Simulation summary

[r²SCAN+rVV10] In2CdGeN4 (space group Pmn2_1, No. 31): ρ = 6.86 g/cc, energy above the lowest-energy combination of other phases = -3 meV/atom, energy of cohesion = 3.88 eV/atom
[r2SCAN] Zn3Al2 intermetallic (space group R-3m, No. 166), (01-12)-oriented surface: WF = 4.22 eV
[r2SCAN] strontium orthoarsenate (space group R-3m, No. 166): heat of formation = -2.52 eV/atom [lab value: formation enthalpy -3317.1 kJ/mol (298 K)]
[r2SCAN] MgCdO2 (space group Pna21): ρ = 5.06 g/cc, energy above the lowest-energy combination of other phases = 92 meV/atom, energy of cohesion = 4.14 eV/atom
[r²SCAN+U] Sr2MnTaO6 (strontium manganese tantalum oxide) (space group C2/m, No. 12): magnetic moment per atom = 0.00 μ_B/atom
[r2SCAN] Rb2Ce3O6 (space group C2/m) (remark: the magnetic order is undecided): maximum local magnetic moment = 0.64 Bohr magnetons, volume magnetization μ_0M = 0.10 T, modulus of the electron spin polarization P(E_F) = 100 %, energy gain of the FM state over the most stable alternative spin configuration = 0.0 meV per magnetic atom
[r2SCAN] Sc2CuSi2 (scandium copper silicide) (space group C2/m, No. 12): atomic volume = 16.5 A^3/atom
[HSE06] BaSrFe4O8 (space group P-31m) (remark: without scattering by spins): a-axis lattice thermal conductivity at 300 K (BTE, HSE06) = 1.47 W/m·K, κ_L along b at 300 K (BTE, HSE06) = 1.47 W/m·K, κ_L,c (300 K, BTE, HSE06) = 1.11 W/m·K, Tr(κ_L)/3 of the isotope-pure crystal at 300 K from the phonon Boltzmann equation with HSE06 = 1.35 W/m·K, lattice thermal conductivity along the most conductive direction at 300 K from the Boltzmann transport equation with HSE06 = 1.47 W/m·K
[r2SCAN] InGa2Te3 (space group C2/m): heat of formation = -0.44 eV/atom
[r²SCAN, from the optical spectrum] Zr3Mn4Ge4 (zirconium manganese germanide) (space group Immm, No. 71): free-carrier plasma energy = 1.78 eV
[phonons alone in r²SCAN, at 300 K] Sr2InAl3 intermetallic (space group Cm, No. 8): electron mean free path λ at 300 K (r2SCAN, with any SOC correction) = 16.9 nm, intrinsic (phonon-limited) resistivity ρ_e-ph at T = 300 K (r²SCAN plus SOC correction, if any) = 33.03 micro-ohm cm
[r2SCAN] In4AsP3 (space group Amm2, No. 38): high-frequency dielectric constant ε_∞ (r2SCAN) = 10.26
[r²SCAN+rVV10] hcp scandium (space group P6_3/mmc, No. 194): heat of formation = 0.00 eV/atom
[Boltzmann equation in PET-OMat, on a structure that the potential relaxed and DFT didn't, with Mn's mass set to 96] wolframite-type manganese molybdate, temperature: 300, mass of: Mn, mass: 96.0: MLIP-BTE average phonon linewidth normalized by frequency at 300 K with mass substitution on one element = 2.69 %, wave-like tunneling fraction of κ_L at 300 K from the Boltzmann transport equation with a machine learning potential and one element's atomic mass altered = 8.41 %, relative contribution of four-phonon processes to the scattering of heat-carrying modes at 300 K, from the Boltzmann transport equation with a machine-learned potential and one element's atomic mass modified = 6.1 %, mean free path above which phonons carry half of the heat at 300 K (Boltzmann transport equation, machine-learned potential, altered mass for one element) = 10.3 nm
[r²SCAN+rVV10] BiCuTe2 (bismuth copper telluride) (space group P3m1, No. 156), (0001)-oriented surface: surface energy per unit area = 0.27 J m⁻²
[r²SCANh] Ba3Ga3NbSi2O14 (space group P321) (remark: without LO-TO splitting): highest Γ-point phonon frequency = 1009 cm⁻¹
[r2SCAN] Sr2VN3 (strontium vanadium nitride) (space group C2/c, No. 15): ρ = 4.62 g/cc, energy above the lowest-energy combination of other phases = -206 meV/atom, energy of cohesion = 5.13 eV/atom
[r2SCAN] Mn2Fe4Ga2C (manganese iron gallium carbide) (space group P4/mmm, No. 123): magnetic moment per atom = 1.83 μ_B/atom
[r2SCAN] Nd2RhAg intermetallic (space group P2_1/m, No. 11), (20-1)-oriented surface: WF = 2.95 eV
[optB86b-vdW] SiTe2 (space group R-3m): magnetic moment per atom = 0.00 μ_B/atom
[HSE06] quicklime: a-axis lattice thermal conductivity at 300 K (BTE, HSE06) = 25.48 W/m·K, κ_L along b at 300 K (BTE, HSE06) = 25.48 W/m·K, κ_L,c (300 K, BTE, HSE06) = 25.48 W/m·K, mean free path above which phonons carry half of the heat at 300 K (Boltzmann transport, HSE06) = 32.2 nm, Tr(κ_L)/3 of the isotope-pure crystal at 300 K from the phonon Boltzmann equation with HSE06 = 26.42 W/m·K, relative weight of the four-phonon channel in the scattering of phonons that carry heat, from HSE06-based Boltzmann transport at 300 K = 10.4 % [lab value: thermal conductivity 14 W/(m K) (ceramic, pore-free), thermal conductivity 13.9 W/(m K) (ceramic, pore-free)]
[r²SCAN+DMFT at 600 K with no U on the anions, paramagnetic] Li4Ti2O5 (lithium titanium oxide) (space group Cmmm, No. 65): DMFT energy of the lowest plasmon for the most conductive or the average polarisation = 2.26 eV
[PBEsol] Re2N (rhenium nitride) (space group P6_3/mmc, No. 194): heat of formation = -0.11 eV/atom [lab value: Re2N (phase not stated): formation enthalpy 4.1 kJ/mol (298 K)]
[r2SCAN] PdPtB (palladium platinum boride) (space group Fdd2, No. 43), (100)-oriented surface: WF = 5.04 eV
[r2SCAN] FeTi2O5 (space group Cmcm): heat of formation = -2.85 eV/atom
[r²SCAN+rVV10] half-Heusler SnNiTh: κ_L along a at 300 K (BTE, r2SCAN) = 7.04 W/m·K, BTE-calculated b-direction phonon thermal conductivity κ_ph at 300 K in r2SCAN = 7.04 W/m·K, c-axis lattice thermal conductivity at 300 K from the Boltzmann transport equation with r2SCAN = 7.04 W/m·K, mean free path above which phonons carry half of the heat at 300 K (Boltzmann transport, r²SCAN) = 31.0 nm, isotopically pure average lattice thermal conductivity at 300 K (r2SCAN, BTE) = 7.15 W/m·K, 4-phonon to total scattering rate ratio for heat-carrying modes (phonon BTE, r2SCAN, 300 K) = 7.0 %
[r²SCAN with the gap of HSE06, with independent particles] BaCu3O4 (barium copper oxide) (space group Cmmm, No. 65): thin-film extinction coefficient (k) at λ = 193 nm = 0.65, index of refraction of the film at 193 nm = 1.95
[r²SCAN, for the best-conducting or the mean polarisation] NbNiB2 (niobium nickel boride) (space group Pnma, No. 62) (remark: above a zero of ε1 at 0.82 eV that is too damped to count): lowest plasmon energy (best-conducting or mean polarization) = 22.99 eV
[r2SCAN] wurtz-kesterite SnZnLi2Se4: κ_L along the highest-κ direction at 300 K (r2SCAN, BTE) = 5.56 W/m·K
[r2SCAN] Pd3Cu13 intermetallic (space group P4/mmm, No. 123): ρ = 9.78 g/cc, energy above the lowest-energy combination of other phases = 1 meV/atom, energy of cohesion = 4.01 eV/atom, DOS(E_F) = 0.33 per eV per atom
[HSE06] Bi2TiO5 (bismuth titanium oxide) (space group Cmc2_1, No. 36) (remark: without LO-TO splitting): highest Γ-point phonon frequency = 906 cm⁻¹
[r2SCAN] Y3Te2 (space group Pnma): bulk modulus = 66 GPa